Calculated properties

Task: estimate the HSE result for Se substituting for S beside an empty S site in the other S sublayer of an unsupported 2H-MoS₂ monolayer (remark: a lower bound, as the guest's own compounds aren't counted; not checked against measurements).
Answer: ΔHf(q = 0), Mo-rich, Se referenced to its elemental solid 0.38 eV and ΔHf(q = 0), S-rich, Se referenced to its elemental solid 3.31 eV